Calculated properties

| Crystal | Symmetry | Case | Functional | Remark | Result |
|---|---|---|---|---|---|
| CGe10Si5 | No. 6 | Ge-site In (InGe) (site 3 of 10), 1-in-20 replacement | HSE06 | - | electronic density of states near the Fermi level (within about 0.4 eV) 0.083 states/eV per atom |
| Hf2S2SeTe | P1 | N substituting for S (site 2 of 4), 1 in 8 | r2SCAN+D3(BJ) | - | electronic density of states near the Fermi level (within about 0.4 eV) 0.217 states/eV per atom |
| Ca3N8Nb3Ta | No. 166 | neutral antisite Ta on the Nb sublattice (TaNb), simulation box of 30 atoms | PBEsol | - | electronic density of states near the Fermi level (within about 0.4 eV) 0.240 states/eV per atom |
| Al2CoTi | No. 123 | neutral antisite Co on the Ti sublattice (CoTi), simulation box of 32 atoms | PBEsol | - | electronic density of states near the Fermi level (within about 0.4 eV) 0.750 states/eV per atom; spin polarization near the Fermi level -1.39 %; net μ_spin per cell 1.569 μ_B; largest on-site spin moment 1.118 μ_B |
| CoPt2 | No. 139 | - | r2SCAN | - | electronic density of states near the Fermi level (within about 0.4 eV) 0.757 states/eV per atom; spin polarization near the Fermi level -47.84 %; largest on-site spin moment 2.241 μ_B |
| Y2Zn3Zr | No. 164 | neutral antisite Zr on the Y sublattice (ZrY), simulation box of 36 atoms | r2SCAN | - | electronic density of states near the Fermi level (within about 0.4 eV) 0.839 states/eV per atom |
| Zr5ZnSb3 | P63/mcm | neutral Zr vacancy (8-fold site), 36-atom cell | PBEsol | - | electronic density of states near the Fermi level (within about 0.4 eV) 0.533 states/eV per atom |
| La3Ir7Pt2 | C2/m | Hf substituting for La (16-fold site), 1 in 9 | mBEEF | - | electronic density of states near the Fermi level (within about 0.4 eV) 0.778 states/eV per atom |
| Au2Ba6IrPt | No. 146 | - | vdW-DF | - | electronic density of states near the Fermi level (within about 0.4 eV) 0.621 states/eV per atom |
| Ca2PtPdSn4 | Amm2 | Au substituting for Pd, 1 in 4 | HSE06 | - | electronic density of states near the Fermi level (within about 0.4 eV) 0.275 states/eV per atom |
| V3W | Fm-3m | neutral W vacancy, 32-atom cell | WC | - | electronic density of states near the Fermi level (within about 0.4 eV) 1.349 states/eV per atom |
| Sn3Si2C | Cm | - | MS2 | - | electronic density of states near the Fermi level (within about 0.4 eV) 0.404 states/eV per atom |
| TiFePt2 | P4/mmm | Ru substituting for Fe, 1 in 8 | r2SCAN-L | doubtful | electronic density of states near the Fermi level (within about 0.4 eV) 0.504 states/eV per atom; spin polarization near the Fermi level -69.75 %; net μ_spin per cell 14.88 μ_B; largest on-site spin moment 2.617 μ_B |
| Ru3Co2Al5 | P2/m | - | PBEsol | - | electronic density of states near the Fermi level (within about 0.4 eV) 0.693 states/eV per atom |
| Mo2TaW5 | No. 139 | neutral Mo monovacancy (VMo), simulation box of 32 atoms | HSE06 | - | electronic density of states near the Fermi level (within about 0.4 eV) 0.401 states/eV per atom |
| AgZn2Zr | No. 123 | - | PBEsol | - | electronic density of states near the Fermi level (within about 0.4 eV) 0.547 states/eV per atom |